According to rev-vdW-DF2, FePSe4 [C2/m] has a heat of formation of -0.19 eV/atom.
According to r²SCAN+D3(BJ), C12H10Cl2HgN2O4 [P-1] (under 2 GPa pressure) (remark: doubtful) has a hole effective mass (harmonic mean over directions) of 1.825 mₑ.
According to r²SCAN, Pt2Ni3Ge4 [P3m1] has an elastic stiffness coefficient c33 of 254.4 GPa, an elastic stiffness coefficient c44 of 51.99 GPa, a ν_H of 0.360, an isotropic aggregate V_P of 4.619 km/s, a speed of sound (shear waves, polycrystal) of 2.161 km/s and a θ_D^el of 295.7 K.
At the r²SCAN+rVV10 level, ZrSn2PtS8 [P3m1] (under uniaxial strain of +2% in the [1-100] direction) shows a volume per atom of 22.0 Å^3/atom.